Calculated properties

Crystal & Space group & Case & Method & Remark & Result \\
\hline
Sn$_{3}$SSe$_{5}$ & No. 8 & two-dimensional crystal, 4 ML & PBE+D3(BJ) & doubtful & average electron effective mass 0.40 mₑ \\
AlPb$_{2}$NbO$_{6}$ & No. 25 & - & DFT (PBE) & - & cell length a 3.959 Å; b-axis length 7.879 Å; lattice parameter c 4.051 Å \\
rhombohedral Ti2NiMnO6 & R3 & neutral titanium-on-manganese antisite defect, 40-atom cell & rev-vdW-DF2 & - & net spin magnetic moment per cell 8.998 μ_B; largest local spin magnetic moment μ$_{spin}$ 4.221 μ_B \\
WMoN2 & Cm & neutral Mo vacancy (site 2 of 2), 24-atom cell, from the pure elements & DFT (PBEsol) & - & energy of formation -0.7 eV \\
β-WP$_{2}$ & - & (010) surface plane, thickness t = 11.1 Å & DFT (PBE) & - & average DOS within approximately ±0.2 eV of the Fermi level 0.375 states/eV per atom \\
W$_{3}$Ru$_{3}$Al$_{2}$Si & No. 174 & - & PET-OMat-S (machine-learned potential) & - & mean atomic volume 15 Å3/atom \\
TaWSe2Te2 & P3m1 & - & DFT (LDA) & - & average DOS within approximately ±0.4 eV of the Fermi level 0.417 states/eV per atom \\
monoclinic ZrO$_{2}$ & No. 14 & Va$_{\mathrm{O}}$ (q = 0) (3-fold site), supercell of 24 atoms & DFT (PBEsol) & - & average outward displacement of the defect's nearest neighbors 0.003 Å; max. displacement of host atoms 0.082 Å \\